First-principles data

r2SCAN run on a-InGaZnO4 (cooled at 270 K/ps) with interstitial O, at a site where it rests at charge 0 as a peroxide ion, with O bonded to Zn at 2.00 Å, In at 2.07 Å, Ga at 2.30 Å, and O bonded to Ga at 1.95 Å, In at 2.31 Å, In at 2.56 Å, Fermi level at the conduction band minimum, against ½O2 (remark: a learned potential made the glass; not checked against measurements, and a related check on crystals missed; one site in one model) finished: E_form, charge state 0 = 0.98 eV
r²SCAN+rVV10//rev-vdW-DF2 run on cyclo[CH(O)CHCHCHCHCH] adsorbed on Ru(0001) (remark: the same calculation in rev-vdW-DF2 missed its lab check) finished: formation energy taking H2O(g), CH4(g) and H2(g) as reference states = 5.22 eV
optB88-vdW//rev-vdW-DF2 run on CCHCHCC adsorbate on Cu(111) (remark: the same calculation in rev-vdW-DF2 missed its lab check) finished: E_form using CH4 gas and H2 gas as references = 8.37 eV
rev-vdW-DF2 run on adsorbed cyclo-C(CHCH)CHCHCHCHCH on the (321) surface of molybdenum (remark: this method missed its lab check) finished: E_form using CH4 gas and H2 gas as references = 5.51 eV
optB88-vdW//rev-vdW-DF2 run on COH adsorbed on Ni/Si-terminated NiSi(111) (remark: the same calculation in rev-vdW-DF2 missed its lab check) finished: formation energy taking CH4(g), H2O(g) and H2(g) as reference states = 2.03 eV
HSE06 run on an interstitial O2 molecule in amorphous In-Ga-Zn oxide (In:Ga:Zn = 2:1:2), at a site beside a void where it rests at charge 0 as a triplet O2 molecule, with O bonded to Zn at 2.36 Å, and O bonded to no metal, Fermi level at the conduction band minimum, against O2 gas (remark: a learned potential made the glass; not checked against measurements, and a related check on crystals missed; without dispersion; one site in one model) finished: E_form, charge state 0 = 1.39 eV, E_form, charge state -1 = 1.02 eV, E_form, charge state -2 = 0.84 eV
optB88-vdW//rev-vdW-DF2 run on CH3C(CH2)(CH3)N* on Si-terminated t-WSi2(112) (remark: the same calculation in rev-vdW-DF2 missed its lab check) finished: formation energy taking CH4(g), NH3(g) and H2(g) as reference states = 1.70 eV
rev-vdW-DF2 run on monatomic hydrogen adsorbed on the (100) facet of CoSi terminated by both Co and Si after uptake of 8.5 chlorine adatoms per square nanometer, 1.17 nm² surface supercell (remark: this method missed its lab check on clean surfaces; the surface itself rearranges) finished: formation energy E_f with respect to gaseous H2 = -0.09 eV, adsorption energy relative to that on the clean surface (positive = destabilized) = 0.13 eV
rev-vdW-DF2 run on Ti(N(CH3)2)Cl2 adsorbed on Si-terminated C54-TiSi2(111) precovered with 17.6 Si per nm², 1.36 nm² surface supercell (remark: this method missed its lab check on clean surfaces; the surface itself rearranges; the layer rearranges into a lower form than its reference; the layer has a lower arrangement that the search missed; the search may have missed a lower arrangement of the layer) finished: formation energy with Ti(s), CH4(g), NH3(g), HCl(g) and H2(g) as reference species = -2.90 eV, adsorption energy relative to that on the clean surface (positive = destabilized) = -0.21 eV
RPBE//rev-vdW-DF2 run on CH3CO adsorbed on CsCl-type RuSi(110) with Ru/Si termination (remark: the same calculation in rev-vdW-DF2 missed its lab check) finished: formation energy taking CH4(g), H2O(g) and H2(g) as reference states = 2.76 eV
optB88-vdW//rev-vdW-DF2 run on adsorbed cyclo-C(CCO)CCHCHCH on the (211) surface of rhodium (remark: the same calculation in rev-vdW-DF2 missed its lab check) finished: formation energy taking H2O(g), CH4(g) and H2(g) as reference states = 7.44 eV
RPBE//rev-vdW-DF2 run on CH2CCCCH/CoSi2(110) with mixed Co/Si termination (remark: the same calculation in rev-vdW-DF2 missed its lab check) finished: E_form using CH4 gas and H2 gas as references = 7.99 eV
HISS run on interstitial fluorine in amorphous gallium zinc oxide (Ga:Zn = 2:1), fluoride site at q = -1, F–Ga bond lengths 2.05 and 2.05 Å, Fermi level at the CBM, referenced to ½F2 (remark: a learned potential made the glass; not checked against measurements; one site in one model) finished: E_form, charge state -1 = -4.05 eV
rev-vdW-DF2 run on Ti(cyclo[CCHCHCHCHCH])(C6H6) adsorbed on N/Ti-terminated TiN(100) (remark: this method missed its lab check) finished: ΔEf (vs. Ti(s), CH4(g), H2(g)) = 11.47 eV
RPBE//rev-vdW-DF2 run on CH3C(C)CH3 adsorbate on Ir(111) (remark: the same calculation in rev-vdW-DF2 missed its lab check) finished: E_form using CH4 gas and H2 gas as references = 3.60 eV
r2SCAN run on nickel monoaluminide (NiAl) (Pm-3m), neutral Al vacancy (V_Al) (remark: not checked against measurements; the vacancy reconstructs) finished: formation energy referenced to bulk Al = 2.30 eV
optB88-vdW//rev-vdW-DF2 run on CH3N(CH2)CCH2* on Si-terminated NiSi2(111) (remark: the same calculation in rev-vdW-DF2 missed its lab check) finished: formation energy taking CH4(g), NH3(g) and H2(g) as reference states = 3.94 eV
rev-vdW-DF2 run on CH2CH adsorbed on Si-terminated tetragonal MoSi2(112) (remark: this method missed its lab check) finished: E_form using CH4 gas and H2 gas as references = 1.75 eV
r²SCAN+rVV10//rev-vdW-DF2 run on CH3N(CH2)CH3 adsorbed on Al/Ir-terminated IrAl(110) (remark: the same calculation in rev-vdW-DF2 missed its lab check) finished: formation energy taking CH4(g), NH3(g) and H2(g) as reference states = 2.06 eV
rev-vdW-DF2 run on cyclo[CH(SiH2)CHCHCHCH] adsorbed on Sc/Si-terminated ScSi(010) (axes c < a < b) (remark: this method missed its lab check; the program warned about an electronic state) finished: formation energy taking SiH4(g), CH4(g) and H2(g) as reference states = 4.07 eV
HSE06 run on nitrogen substituting for oxygen in amorphous indium gallium zinc oxide (In:Ga:Zn = 4:2:3), at an O site with original In–O bond lengths of 2.07, 2.10 and 2.17 Å, EF at the CBM, referenced to ½N2 and ½O2 (remark: a learned potential made the glass; not checked against measurements, and a related check on crystals missed; one site in one model) finished: E_form, charge state +1 = 5.29 eV, E_form, charge state -1 = 4.36 eV
r2SCAN run on hydrogen interstitial (H_i) in the vicinity of the interface between HfO2/SiO2 and Si0.75Ge0.25(001) coherently strained to silicon, 1.6 Å into the amorphous SiO2 from interface 4, the lower (001) face of Si0.75Ge0.25 against SiO2, bonded to 1 O at charge +1, bonded to 1 Si at charge -1, Fermi level at the VBM of Si0.75Ge0.25, against H2 molecules (remark: one site in one model; not checked against measurements) finished: E_form(q = +1) = 1.19 eV
r2SCAN run on interstitial Cl in amorphous In-Ga-Zn-O with an In:Ga:Zn atomic ratio of 1:3:2, at a site where it relaxes in charge state -1 to a chloride ion with one Cl–Zn bond of 2.35 Å and two Cl–In bonds of 2.54 and 2.67 Å, Fermi level at the CBM, relative to ½Cl2 (remark: a learned potential made the glass; not checked against measurements; one site in one model) finished: E_form, charge state -1 = -0.62 eV
rev-vdW-DF2 run on CH2/HfSi(210) (Si termination, lattice parameters b < c < a) (remark: this method missed its lab check) finished: E_form using CH4 gas and H2 gas as references = 0.56 eV